DFT results

| Compound | Space group | System | Theory | E_surf [J/m²] |
|---|---|---|---|---|
| YAlN2 (010) surface | Pna2_1, #33 | 7.0 Å film | r2SCAN+D3(BJ)-ATM | 1.71 |